Simulation summary

Task: estimate the HSE06 hybrid DFT result for the (11-20) surface of Sr2NiCu3Si2 (P3m1) (10.2 Å film).
Answer: computed band gap 0.0 eV

Q: What does vdW-DF-C09 give for Ir substituting for Pd in SrPdPO5 (C2/c) (1 in 4) (remark: doubtful: a missing or small moment may come from starting with too little spin, or none)?
A: The density of states within about 0.4 eV of the Fermi level is 0.158 states/eV per atom, the net spin moment of the cell is 0.001 μB and the largest spin moment on one atom is 0.001 μB.

Q: What does HSE06 hybrid DFT give for BaO3 (010) (Aea2) (thickness t = 14.3 Å)?
A: The surface energy is 0.4 J/m2.

Task: estimate the rev-vdW-DF2 result for AuNSr2 (11-20) (R-3m) (thickness t = 3.8 Å).
Answer: surface energy 0.6 J/m2

Q: What does r2SCAN meta-GGA give for Cl6LiRb2V (R-3m)?
A: The spin polarisation near the Fermi level is 100 % and the largest spin moment on one atom is 1.840 μB.

Task: estimate the r2SCAN+SOC result for AgPd5Sc4 (110) (P4/mmm) (thickness t = 9.3 Å) (remark: doubtful).
Answer: density of states within about 0.2 eV of the Fermi level 0.490 states/eV per atom

Task: estimate the N12-SX result for AsLaSSr (11-20) (R3m) (thickness t = 8.6 Å).
Answer: computed smallest direct gap 1.705 eV

Q: What does r2SCAN meta-GGA give for a two-dimensional crystal of Se2SnZn (P6_3mc) (3 monolayers) (remark: doubtful: the gap is so narrow that the bands may be crossed or inverted)?
A: The computed smallest direct gap is 0.362 eV.

Q: What does PET-MAD-S 1.6 (machine-learned potential) give for AuInPd2Sn2 (P-3m1)?
A: The volume is 20 Å³/atom.

Q: What does SCAN+rVV10 give for a two-dimensional crystal of ordered Hf0.2Zr0.8Se2 (C2/m) (2 monolayers)?
A: The ionization energy is 5.9 eV.

Task: estimate the DFT (PBEsol) result for AuCu2Pd2 (Cmcm).
Answer: bulk modulus 184 GPa

Q: What does r2SCAN meta-GGA give for a neutral vacant O site (Va_O) (site 4 of 4) in GeO8TiZr2 (P1) (36-atom supercell, referenced to the pure elements)?
A: The defect formation energy is 6.3 eV.